Computed values

the trigonal Nb5 Ta4(10-10) surface in P-3m1, no. 164 (film thickness 16.1 Å) was studied in DFT-r2SCAN, where its mean nearest-neighbour (NN) spacing equals 2.748 Å, its vertical distance between the film's topmost and bottommost nuclei equals 14.59 Å and its minimum interatomic distance equals 2.554 Å.
Cr_In (6-fold site) in trigonal In3 Pt2 in P-3m1, no. 164 (substituted fraction x = 1/18) was studied in DFT-PBEsol, where its a-axis lattice constant equals 4.527 Å, its lattice parameter c equals 5.514 Å, its average nearest-neighbor distance at the 6-coordinate dopant site equals 2.741 Å and its lattice volume change on a per-atom basis equals -0.785 %.
Within DFT-PBEsol, Ca_Pu in cubic Ir2 Pu1 in Fd-3m, no. 227 (substituted fraction x = 1/8) is found to have an electronic density of states near the Fermi level (within about 0.4 eV) of 1.974 states/eV per atom, a spin polarisation near the Fermi level of 70.86 %, a net μ_spin per cell of 32.85 Bohr magnetons and a highest spin moment of any atom of 4.727 Bohr magnetons.
Au_Si in tetragonal Nb3 Si2 in P4/mbm, no. 127 (substituted fraction x = 1/12) was studied in DFT-PBEsol, where its substitution energy equals 1.28 eV.
Pd3AuSn in C2/c was studied in DFT-PBEsol, where its atomic volume equals 16.0 A^3/atom.
Zr substituting for Ta (next to 3 Mo and 11 Ta) in Ta6Mo in R-3m (1 in 24) was studied in r²SCAN+SOC (remark: doubtful: it includes the strain energy of another functional's geometry), where its substitution energy equals 0.53 eV.
the tetragonal Mo1 Pd7(100) surface in I4/mmm, no. 139 (film thickness 3.9 Å) was studied in r²SCAN+SOC (remark: doubtful: it includes the strain energy of another functional's geometry), where its surface energy γ equals 1.81 J m⁻².
The (100) surface of LiVF6 in C2/m (11.3 Å film) was studied in DFT-PBEsol, where its ionization energy equals 9.72 eV.
UFeGa in P-62m was studied in DFT (LDA) (remark: doubtful), where its ΔH_f equals -0.23 eV/atom.
Within WC, the monoclinic ordered In0.5Ga0.25Al0.25Te(100) surface in C2, no. 5 (film thickness 10.5 Å) (remark: doubtful: it includes the strain energy of another functional's geometry) is found to have a surface energy γ of 0.36 J m⁻².
tetragonal Ag4 Au4 Sn1 in I4/mmm, no. 139 was studied in WC, where its electronic density of states near the Fermi level (within about 0.4 eV) equals 0.278 states/eV per atom.
Within DFT-r2SCAN, a (11-20) film of Cu1 K1 Te1 (slab thickness of about 11 Å, indexed in the ordered cell, K atoms nearest the surface replaced with Rb) is found to have an ionization energy of 3.71 eV.
Within DFT (LDA), N_i^{×} in cubic O12 Sr3 Ta4 in Im-3, no. 204 (38-atom host supercell) is found to have an electronic density of states near the Fermi level (within about 0.4 eV) of 0.090 states/eV per atom.
Within DFT-r2SCAN, V_Ag^{×} (site 2 of 3) in tetragonal Ag4 Ba2 In1 Sn3 in P-4m2, no. 115 (30-atom host supercell) is found to have an electronic density of states near the Fermi level (within about 0.4 eV) of 0.520 states/eV per atom.
Within DFT-r2SCAN, monoclinic As2 Ga1 In5 Sb4 in Pm, no. 6 is found to have an electronic density of states near the Fermi level (within about 0.4 eV) of 0.487 states/eV per atom.
TaRu2 in I41/amd was studied in DFT-PBEsol, where its C33 equals 402.4 GPa, its C44 equals 125.8 GPa, its ν (Hill average) equals 0.326, its isotropic aggregate V_P equals 5.527 km s⁻¹, its transverse elastic wave velocity in the polycrystal equals 2.811 km s⁻¹ and its elastic Debye temperature θ_D equals 382.6 K.